Calculations on tetragonal Ca3ScCu3Au in I4/mmm, #139 with r²SCAN yield a density of states within about 0.4 eV of the Fermi level of 0.657 states/eV per atom and an energy of mixing from Ca3ScAu4 and Ca3ScCu4 in the P4/mmm structure of 7.713 meV/atom.
Calculations on hexagonal LaCo2 in P6/mmm, #191 with optB88-vdW yield a density of states within about 0.4 eV of the Fermi level of 1.099 states/eV per atom, a spin polarisation near the Fermi level of -47.95 % and a largest spin moment on one atom of 0.698 μB.
With GGA-PBEsol, we obtain for a P substitutional on Bi (site 2 of 2) in triclinic La6As2SbBi3 in P-1, #2 (sublattice concentration 1/9) a density of states within about 0.4 eV of the Fermi level of 0.231 states/eV per atom.
Calculations on monoclinic SrCu12 in C2/m, #12 with HSE06 yield a density of states within about 0.4 eV of the Fermi level of 0.250 states/eV per atom.